First-principles data

When the VNbO5(010) surface [P21/m] (9.2 Å film) is calculated with HSE06 hybrid DFT, the calculated band gap is 3.12 eV. When the Zn4MgO5(010) surface [Immm] (6.4 Å film) is calculated with HSE06 hybrid DFT, the calculated band gap is 2.78 eV. As measured, Zn0.8Mg0.2O (alloy, wurtzite, P63mc) has an optical gap of 3.75 eV (film, 300 K, nominal composition, Mg fraction 0.1725 by EDX, Tauc plot of absorption). We ran N12-SX on the Mg2C3(100) surface [C2/m] (4.7 Å film) and found that its calculated band gap is 2.37 eV. We ran TPSS on MgSr5Ba3 [Imm2] and found that its calculated band gap is 0.00 eV. When the BiTi2(100) surface [I4/mmm] (10.2 Å film) is calculated with r2SCAN meta-GGA, the calculated band gap is 0.00 eV. When the In3AgPt2Y3(10-10) surface [P-62m] (13.3 Å film) is calculated with r2SCAN+rVV10+SOC, the calculated band gap is 0.00 eV. We ran HSE06 hybrid DFT on PbZrCu2Au4Te8 [Amm2] (remark: doubtful: the run may have ended in a false, metastable or unconverged electronic or spin state) and found that its calculated band gap is 0.00 eV. When the TlAg2AsS4(001) surface [I222] (12.1 Å film) is calculated with v2-sregTM, the calculated band gap is 1.21 eV. When the (001) surface of roterbärite (BiPdCuSe3) (13.3 Å film) is calculated with HSE12, the calculated band gap is 1.68 eV. When Ta3NbPt8 [Immm] is calculated with r2SCAN+SOC, the calculated band gap is 0.00 eV. We ran HSEsol on a film with its surfaces parallel to the (100) planes of Rh2Ge (about 11 Å thick, with Co for the outermost Rh) and found that its calculated band gap is 0.00 eV. When CrWNb2C2 [P4mm] is calculated with DFT (PBEsol), the calculated band gap is 0.00 eV. When SnSiGe2 [Imm2] is calculated with HSEsol, the calculated band gap is 0.21 eV. When the NbTiGe2Si2(100) surface [C2] (8.5 Å film) is calculated with rev-vdW-DF2, the calculated band gap is 0.00 eV. We ran HLE17 on Ru4Ni3 [C2/m] and found that its calculated band gap is 0.00 eV. We ran HSE06 hybrid DFT on the NiPt2Mg(100) surface [I4/mmm] (3.9 Å film) and found that its calculated band gap is 0.00 eV. We ran r2SCAN meta-GGA on Hf2Ni2AlSb [I-42d] and found that its calculated band gap is 0.64 eV. We ran HSE06 hybrid DFT on MnRbKF5 [Pmmm] and found that its calculated band gap is 3.00 eV. We ran HISS on NiPd [P3m1] and found that its calculated band gap is 0.00 eV. We ran HSE06 hybrid DFT on the In3Te(001) surface [Pnma] (6.5 Å film) and found that its calculated band gap is 0.00 eV. We ran HSE06 hybrid DFT on Al2LaBaGe2 [P-3m1] and found that its calculated band gap is 0.00 eV. We ran HSE06 hybrid DFT on the (001) surface of MnGa12 [Im-3] (3.7 Å film) and found that its calculated band gap is 0.00 eV. We ran DFT (PBEsol) on Hf3Ti3Si4 [Amm2] and found that its calculated band gap is 0.00 eV. We ran DFT (PBEsol) on Sc3Sn4Si [P-6] and found that its calculated band gap is 0.00 eV. We ran DFT (PBEsol) on Ti4H3F5 [P-43m] and found that its calculated band gap is 0.00 eV. We ran r2SCAN meta-GGA on the Fe2ThGe2(101) surface [I4/mmm] (11.3 Å film) and found that its calculated band gap is 0.00 eV. We ran HSE12+SOC on the ZnCoRhTa(100) surface [I-4m2] (6.0 Å film) and found that its calculated band gap is 0.00 eV. When K5HBr4 [I4/mmm] is calculated with DFT (PBEsol), the calculated band gap is 3.07 eV. When NiPtTa4 [P4/mcc] is calculated with r2SCAN meta-GGA, the calculated band gap is 0.00 eV. When a free-standing 2D crystal of UNI [P4/nmm] (2 layers) is calculated with HSE06+D3(BJ) (remark: doubtful), the calculated band gap is 1.09 eV. When MoOCl4 [I4] is calculated with ωB97X, the calculated band gap is 6.81 eV. We ran HSE06 hybrid DFT on PtSe2 [R-3m] and found that its calculated band gap is 0.41 eV. As measured, PtSe2 (1T, P-3m1) has a band gap of 0.62 eV (film, bilayer, scanning tunneling spectroscopy).